DFT results

Bi substituting for S (BiS) in ordered W0.5Mo0.5SSe [P-6m2] (substitution level 1/8) was studied in PBE+D3(BJ), where its cell parameter a equals 3.232 Å, its c equals 12.69 Å, its average bond length at the dopant site (3 nearest neighbors) equals 2.854 Å and its atomic volume change ΔΩ/Ω_0 equals 3.371 %.

P substituting for S (PS) in ordered MoS0.5Se0.5Te [P3m1] (substitution level 1/4) was studied in DFT-r2SCAN (remark: doubtful: it includes the strain energy of another functional's geometry), where its substitution energy equals 1.32 eV.

Within DFT-PBEsol, the (100) face of Au4O3S3 [C2] (8.6 Å thick film) is found to have a CBM depth below vacuum of 5.64 eV.

The (11-20) face of CuPt-ordered GaAs0.5Sb0.5 (8.5 Å thick film) was studied in DFT-PBE, where its ⟨d_NN⟩ equals 2.534 Å, its film thickness measured between the outermost atomic centers equals 7.264 Å and its minimum interatomic distance equals 2.476 Å.